{"compound": "K3Tm3ZrS8", "space_group": "R-3m", "method": "r2SCAN+rVV10", "mean Bader charge (K) [e]": 0.82, "mean Bader charge (Tm) [e]": 1.98, "mean Bader charge (Zr) [e]": 2.24, "mean Bader charge (S) [e]": -1.33}
{"compound": "KAgPo", "space_group": "P4/nmm, no. 129", "method": "r2SCAN+rVV10", "mean Bader charge (K) [e]": 0.76, "mean Bader charge (Ag) [e]": 0.04, "mean Bader charge (Po) [e]": -0.81}
{"compound": "ScRu2IrC", "space_group": "P4/mmm, no. 123", "method": "r2SCAN meta-GGA", "mean Bader charge (Sc) [e]": 1.65, "mean Bader charge (Ru) [e]": -0.10, "mean Bader charge (Ir) [e]": -0.48, "mean Bader charge (C) [e]": -0.98}
{"compound": "V5WSi2", "space_group": "P-4m2, no. 115", "method": "r2SCAN meta-GGA", "mean Bader charge (V) [e]": 0.62, "mean Bader charge (W) [e]": -0.63, "mean Bader charge (Si) [e]": -1.23}
{"compound": "ordered Sr2MgW0.8Mo0.2O6", "space_group": "P-1, no. 2", "method": "r2SCAN meta-GGA", "mean Bader charge (Sr) [e]": 1.64, "mean Bader charge (Mg) [e]": 1.76, "mean Bader charge (W) [e]": 3.13, "mean Bader charge (Mo) [e]": 2.87, "mean Bader charge (O) [e]": -1.35}
{"compound": "BiMoO4F", "space_group": "P2_1/c, no. 14", "method": "r2SCAN meta-GGA", "mean Bader charge (Bi) [e]": 2.21, "mean Bader charge (Mo) [e]": 2.75, "mean Bader charge (O) [e]": -1.05, "mean Bader charge (F) [e]": -0.76}
{"compound": "Ca6Ga5", "space_group": "Immm, no. 71", "method": "r2SCAN meta-GGA", "mean Bader charge (Ca) [e]": 1.29, "mean Bader charge (Ga) [e]": -1.55}
{"compound": "Sc2ZrNi4Ge4", "space_group": "Immm, no. 71", "method": "r2SCAN meta-GGA", "mean Bader charge (Sc) [e]": 1.57, "mean Bader charge (Zr) [e]": 1.58, "mean Bader charge (Ni) [e]": -0.40, "mean Bader charge (Ge) [e]": -0.78}